Within BEEF-vdW on rev-vdW-DF2 geometries, an ordered monolayer of the sulfonic acid C8H18O3S (R-SO3H → RSO3* + H*, R = octyl, H* on a surface anion) on bare (001)-oriented monoclinic HfO2 surface (remark: this kind of calculation missed its lab check; at one density or more, includes a rearrangement of the surface) is found to have a packing density with the lowest energy per molecule (out of 2.53 and 3.79) of 2.53 molecules/nm².

An ordered monolayer of the phosphonic acid C8H19O3P (R-PO(OH)2 → RPO3* + H2, R = octyl) on pristine Cu(100) was studied in optB88-vdW on rev-vdW-DF2 geometries (remark: this kind of calculation missed its lab check), where its packing density with the lowest energy per molecule (out of 3.94, 4.51 and 5.26) equals 3.94 molecules/nm².

Within optB88-vdW on rev-vdW-DF2 geometries, an ordered monolayer of the carboxylic acid C7H5F9O2 (R-COOH → RCOO* + H*, R = 1H,1H,2H,2H-perfluorohexyl, H* on a surface anion) on unmodified Cu2O (111) surface (remark: this kind of calculation missed its lab check; a non-stoichiometric surface may be more stable; at one density or more, protons moved, so the layer isn't quite the equation's product; at one density or more, includes a rearrangement of the surface) is found to have a packing density with the lowest energy per molecule (out of 1.61, 2.15 and 3.23) of 1.61 molecules/nm².

Within BEEF-vdW on rev-vdW-DF2 geometries, an ordered monolayer of the silanetriol C12H28O3Si (O-H* + R-Si(OH)3 → O-Si(OH)2R* + H2O, R = dodecyl) on α-Al2O3(0001) (hydroxylated, 15.3 μ-OH/nm²) (remark: this kind of calculation missed its lab check; the silanes aren't cross-linked) is found to have a packing density with the lowest energy per molecule (out of 3.41 and 5.11) of 3.41 molecules/nm².

Within BEEF-vdW on rev-vdW-DF2 geometries, an ordered monolayer of the thiol C2H6S (R-SH → RS* + ½ H2, R = ethyl) on pristine Ru(0001) (remark: this kind of calculation missed its lab check) is found to have a packing density with the lowest energy per molecule (out of 3.97, 4.54 and 5.29) of 3.97 molecules/nm².

Within optB88-vdW on rev-vdW-DF2 geometries, an ordered monolayer of the sulfonic acid C12H26O3S (R-SO3H → RSO3* + H*, R = dodecyl, H* on a surface anion) on bare monoclinic WO3(001) (remark: this kind of calculation missed its lab check; at one density or more, protons moved, so the layer isn't quite the equation's product) is found to have a packing density with the lowest energy per molecule (out of 1.84 and 3.69) of 3.69 molecules/nm².